DFT results

At the harmonic transition-state theory on rev-vdW-DF2 level, Al(CH3)Cl2* dissociation into AlCl2* and CH3* on Cu(111) (remark: this method missed its lab check on barriers) shows a log10 of the forward rate constant in s⁻¹ at 200 °C of 5.0, a log10 of the forward rate constant in s⁻¹ at 300 °C of 6.3, a log10 of the forward rate constant in s⁻¹ at 400 °C of 7.2, a log10 k_b (s⁻¹ per site, unit coverages) at 300 °C of 10.6 and a log10 of the reactive uptake coefficient per gas-surface collision at T = 300 °C of -0.5. At the optB88-vdW//rev-vdW-DF2 level, CoCp adsorbed on Co/Si-terminated CoSi(100) (remark: the same calculation in rev-vdW-DF2 missed its lab check) shows a ΔE_f (vs. Co(s), CH4(g), H2(g)) of 4.30 eV.